According to DFT-PBEsol, a (100)-oriented surface of tetragonal niobium disulphide (space group P42/mnm) (9.0 Å thick) has an E_surf of 0.60 J m⁻².
At the DFT-PBEsol level, a (010)-oriented surface of orthorhombic In2AuSb3 (space group Imm2) (7.0 Å thick) shows an E_surf of 0.53 J m⁻².
According to DFT-PBE, a (110)-oriented surface of orthorhombic CoNi3B2 (space group Fmm2) (5.4 Å thick) has an E_surf of 2.40 J m⁻².
According to CHGNet 0.3.0 (machine-learned potential), a (100)-oriented surface of orthorhombic WTiO4 (space group Cmmm) (13.3 Å thick) has an E_surf of 0.63 J m⁻².
At the PET-MAD-S 1.6 (machine-learned potential) level, a (10-10)-oriented surface of trigonal Sc2AlN3 (space group P-3m1) (8.1 Å thick) shows an E_surf of 3.47 J m⁻².
At the DFT-PBE level, a (0001)-oriented surface of C40 tantalum digermanide (13.6 Å thick) shows an E_surf of 1.71 J m⁻².
According to DFT (r2SCAN), the (010) surface of Mg2Zn4S3Te3 (space group Cm) (12.4 Å film) has an E_surf of 0.17 J m⁻².
At the DFT-PBEsol level, a (101)-oriented surface of tetragonal MoNi (space group P4/mmm) (12.8 Å thick) shows an E_surf of 2.58 J m⁻².